TiMo3S2Se6 (Cm), Cl substituting for S (next to 1 Mo and 2 Ti), 1 in 4 by r2SCAN+D3(BJ) -> a-axis length 26.17 Å, lattice parameter b 3.295 Å, lattice constant c 5.752 Å, average distance from the impurity site to the 3 nearest atoms 2.476 Å, ΔV/V (per-atom volumes) 0.372 %
Al₈Pd₄Sr (C2/m) by mBEEF -> electronic density of states near the Fermi level (within about 0.4 eV) 0.274 states/eV per atom
Al₂InPAs₂ (P3m1), V(Al)× (site 3 of 4), 48-atom host supercell by HSE06 (remark: doubtful: the moment doesn't fit the electron count, so bands are partly filled on this k-mesh) -> calculated largest energy gap near the Fermi level 1.034 eV, calculated electronic gap between occupied and empty levels 0.000 eV, total magnetic moment per cell 2 μ_B, maximum atom-resolved spin moment 0.287 μ_B
GeAl2O4 (Ama2) by SG4 -> calculated largest energy gap near the Fermi level 4.052 eV, calculated electronic gap between occupied and empty levels 4.052 eV
ordered Zr₀.₅Ti₁.₅C (P-3m1), Zr(Ti)×, 36-atom host supercell by HSE06 -> electronic density of states near the Fermi level (within about 0.4 eV) 0.533 states/eV per atom
AlIn₂ (Fddd) by r2SCAN+D3(BJ)-ATM+SOC -> electronic density of states near the Fermi level (within about 0.4 eV) 0.423 states/eV per atom
MnK₂H₆ (Fm-3m) by vdW-DF-cx+SOC -> net spin moment 0.33 Bohr magnetons per atom
ZrHf₅N₅ (C2/m), V(N)× (site 1 of 3), 33-atom host supercell by HSEsol -> electronic density of states near the Fermi level (within about 0.4 eV) 0.319 states/eV per atom
Bi3InS6 (Cm), Sb substituting for Bi (site 3 of 3), 1 in 9 by TPSS (remark: doubtful: it includes the strain energy of another functional's geometry) -> energy of substitution 0.29 eV
CrMoTa₂N₄ (P-6m2) by PBEsol -> bulk modulus B 356 GPa
PdRb₂H₂ (I4/mmm), (001)-oriented surface, 19.0 Å thick film by HSE06 -> separation of the film's two opposite outermost atomic planes 16.39 Å, shortest interatomic distance 1.695 Å
NiRh₃ (Pmmm), (110)-oriented surface, 4.3 Å thick film by LDA (remark: doubtful) -> vacuum work function 5.34 eV